First-principles data

HSE06 gives Ni<sub>3</sub>Pt<sub>2</sub> in Pm an electronic density of states near the Fermi level (within about 0.4 eV) of 0.300 states/eV per atom, a spin polarisation near the Fermi level of -23.10 % and a largest atomic spin magnetic moment of 1.280 Bohr magnetons. HSE06 gives a neutral missing zirconium atom (site 1 of 3) in Zr<sub>3</sub>Hf<sub>4</sub>C<sub>2</sub>N<sub>5</sub> in P1 (42-atom cell, μ<sub>i</sub> = μ<sub>i</sub>(pure element)) (remark: doubtful: it includes the strain energy of another functional's geometry) an energy of formation of 2.81 eV. PBEsol gives BiSnCs (10-10) in P6<sub>3</sub>mc (slab thickness = 15.8 Å) an E<sub>surf</sub> of 0.44 J/m2. HSE06 predicts that Zn substituting for Al (site 2 of 2) in InAlO3 in R3 (1 in 8) (remark: doubtful: it includes the strain energy of another functional's geometry) has a substitutional energy of 6.57 eV. HSE06@PBE predicts that GaBN<sub>2</sub> in P3m1 has a calculated E<sub>gap</sub> of 4.81 eV. LDA gives an iodine substitutional on tellurium in Sc<sub>5</sub>Si<sub>2</sub>Te in Fmmm (substitution level 1/4) an electronic density of states near the Fermi level (within about 0.4 eV) of 1.251 states/eV per atom. r2SCAN predicts that V2PdAg in C2/m has an electronic density of states near the Fermi level (within about 0.4 eV) of 1.040 states/eV per atom, a G<sub>VRH</sub> of 76.88 GPa, a modulus of elasticity (Hill average) of 202.6 GPa, a Voigt-Reuss-Hill Poisson ratio ν<sub>VRH</sub> of 0.318, a longitudinal sound speed in the polycrystalline material of 5.627 km s⁻¹ and a polycrystalline transverse sound velocity of 2.909 km s⁻¹. MVS predicts that a neutral missing aluminum atom in AlRh<sub>4</sub>Ca<sub>2</sub>Si<sub>3</sub> in P-4m2 (supercell of 40 atoms) has an electronic density of states near the Fermi level (within about 0.4 eV) of 0.396 states/eV per atom. PBEsol predicts that Zn substituting for Au (site 6 of 7) in Au13Cu2 in P-1 (1 in 26) has a substitutional energy of -0.56 eV. PBEsol gives Al<sub>3</sub>RuTi<sub>2</sub> (10-10) in P6<sub>3</sub>/mmc (slab thickness = 13.2 Å) a calculated E<sub>gap</sub> of 0.00 eV. PBEsol+D3 gives an antimony substitutional on arsenic (site 2 of 6) in In<sub>7</sub>PAs<sub>6</sub> in P1 (substitution level 1/12) (remark: doubtful: it includes the strain energy of another functional's geometry) a substitutional energy of 0.38 eV. HSE06 gives a sulfur substitutional on bromine in HPbSeBr in C2/m (substitution level 1/6) (remark: doubtful: it includes the strain energy of another functional's geometry) a substitutional energy of 2.35 eV. PBEsol gives lanthanum yttrium sulfide (110) in P2<sub>1</sub>/m (slab thickness = 10.6 Å) an electron affinity χ of 4.48 eV. HSE06 predicts that CrNa<sub>2</sub>KO<sub>4</sub> (100) in I-42m (slab thickness = 5.7 Å) has a net magnetic moment μ of 0.12 μ_B/atom. HSE06 gives Sn<sub>5</sub>Co<sub>2</sub>Lu<sub>4</sub> in C2/m an enthalpy of formation of -0.46 eV per atom. r2SCAN gives a silver substitutional on calcium in MoCaSr<sub>2</sub>O<sub>6</sub> in P2<sub>1</sub>/c (substitution level 1/4) an a of 5.763 angstrom, a b-axis length of 5.884 angstrom, a cell length c of 9.929 angstrom, a mean dopant-site bond length (CN = 6) of 2.282 angstrom and a change in average atomic volume of -0.427 %. HISS gives Ni<sub>5</sub>Pd (11-20) in P-6m2 (slab thickness = 7.6 Å) (remark: doubtful: it includes the strain energy of another functional's geometry) an E<sub>surf</sub> of 0.79 J/m2. PBEsol predicts that a calcium substitutional on titanium in B1 titanium carbide (substitution level 1/16) has an electronic density of states near the Fermi level (within about 0.4 eV) of 0.227 states/eV per atom. EAM (force field) predicts that Cu<sub>9</sub>Ag (110) in Pmmm (slab thickness = 8.3 Å) has an E<sub>surf</sub> of 1.16 J/m2. rMS-RPBEl gives the (11-20) surface of Mg2PtSn in P63/mmc (11.5 Å film) (remark: doubtful: it includes the strain energy of another functional's geometry) an E<sub>surf</sub> of 0.85 J/m2. PBEsol predicts that Ba2Ag6As5 in I4/mmm (remark: without LO-TO splitting) has a highest-frequency Γ mode without LO–TO splitting of 210 cm⁻¹. r2SCAN gives a boron substitutional on oxygen (site 1 of 2) in Ni<sub>4</sub>CaO<sub>8</sub> in R-3m (substitution level 1/16) (remark: doubtful) a substitutional energy of 0.91 eV. r2SCAN+rVV10 predicts that ordered CrS<sub>1.5</sub>Se<sub>0.5</sub> in P3m1 has an a of 3.076 angstrom and a cell length c of 12.48 angstrom. r2SCAN gives AgBa<sub>2</sub>SbO<sub>6</sub> (100) in I4/m (slab thickness = 8.4 Å) an electron affinity χ of 5.45 eV.